Calculations on NbCo5 (P4/mmm) with r2SCAN yield a total magnetic moment per atom of 0.95 Bohr magnetons per atom.

With r2SCAN, we obtain for Mg5Zn4O9 (C2/m) a total magnetic moment per atom of 0.00 Bohr magnetons per atom.

With r2SCAN, we obtain for Mg(NH2)F (Pmm2) a total magnetic moment per atom of 0.00 Bohr magnetons per atom.

Calculations on Cs2BeI4 (P21/m) with r²SCAN+rVV10 yield a total magnetic moment per atom of 0.00 Bohr magnetons per atom.